DFT results

1. IrSr3 (P6322): PBEsol B_0 23 GPa
2. Au2ZnIn3 (Pn-3m), on the lattice of Au2Al3Zn: optPBE-vdW B_0 189 GPa
3. Xe (xenon) (Fm-3m): LDA B_0 6 GPa; vs lab value: Xe (fcc, Fm-3m): bulk modulus 3.7 GPa (0 K, adiabatic)
4. S10SnTi4 (C2/m): PET-OMAD-S+D3(BJ) (machine-learned potential) B_0 54 GPa
5. N3NbTaV (P3m1): PET-OMat-S (machine-learned potential) B_0 280 GPa
6. Cd2Hg4S3Se3 (P3m1): PET-MAD-S 1.6+D3(BJ) (machine-learned potential) B_0 53 GPa
7. RhRuTiTl (F-43m): r²SCAN B_0 200 GPa
8. SrAu2 (P6/mmm), on the lattice of BaAu2: PBEsol B_0 40 GPa